Within Quantum ESPRESSO (PBE), 17 µm of 3C-BN, doped to 2e15 cm⁻³ is found to have a BV of 5470 V, a field required for an electron-initiated impact ionization coefficient of 10⁴/cm of 7.22 MV/cm and a hole impact-ionization threshold Eth of 6.37 eV.
BaBe3O4 (P-62c) was studied in DFT-r2SCAN, where its magnetic moment per atom equals 0.00 Bohr magnetons per atom.